{"compound": "tetragonal TlFeF4 (thallium iron fluoride)", "space_group": "I41/a, no. 88", "method": "GGA-PBE", "magnetic moment per atom [Bohr magnetons per atom]": 0.00}
{"compound": "hexagonal TlZnVO4 (thallium zinc vanadium oxide)", "space_group": "P63, no. 173", "method": "r²SCAN", "magnetic moment per atom [Bohr magnetons per atom]": 0.00}